DFT results

M'-O$_4$TaY [P2/c] | r²SCAN, of the electrons alone, at long wavelengths | birefringence: 0.088 | index of refraction: 2.074
rhombohedral As$_2$O$_8$Ra$_3$ [R$\bar{3}$m] | r²SCAN, of the electrons alone, at long wavelengths | birefringence: 0.008 | index of refraction: 1.811
tetragonal O$_6$Te$_2$Zr [P4$_1$2$_1$2] | r²SCAN, of the electrons alone, at long wavelengths | birefringence: 0.156 | index of refraction: 2.037
tetragonal HfO$_8$Ta$_2$Zn [P$\bar{4}$2$_1$m] | HSE06, of the electrons alone, at long wavelengths | birefringence: 0.070 | index of refraction: 2.115